Computed values

compound & space group & system & method & remark & result \\
\hline
elementary step Mo(NH)I* → Mo(NH)* + I* on β-Mo$_{2}$N(001) (Mo/N termination) & - & - & optB88-vdW//rev-vdW-DF2 & the same calculation in rev-vdW-DF2 missed its lab check; the program warned about an electronic state & E$_{a}$ from the adsorbed reactant 0.43 eV \\
clean Ge0.875Sn0.125(001)-2×1, strained to the lattice of Ge (−1.9%) & - & reaction Si2H6(g) → Si2H5* + H* (dissociative adsorption) at the two atoms of one dimer (bare Ge and bare Ge), 2.56 nm² cell & r2SCAN+rVV10 & not checked against measurements; one random arrangement of the alloy & energy of adsorption before reaction, with negative values for bound states -0.53 eV; reaction energy from separated reactants to product -1.74 eV \\
gas-phase reaction Ir(C2H4)2Cp → Ir(C2H4)2 + Cp & - & - & a collision-limit estimate on ωB97M(2)//PBE0-D3(BJ) with Lindemann falloff & not checked against measurements; far from the other functionals & log₁₀ k$_{ub}$ (s⁻¹), upper bound at T = 300 °C and p(N$_{2}$) = 100 Pa -16.4 \\
AlB2-type tantalum diboride & P6/mmm & (0001) top surface, current in that plane and perpendicular to [11-20], single crystal with fully diffuse surfaces & r2SCAN + a Boltzmann size-effect model & not checked against measurements; its bulk resistivity comes from a calculation that missed its lab check & ρ(295 K) of a square wire, w = h = 5 nm 24.1 μΩ cm; ρ(295 K) of a square wire, w = h = 10 nm 17.7 μΩ cm; ρ(295 K) of a square wire, w = h = 20 nm 14.5 μΩ cm \\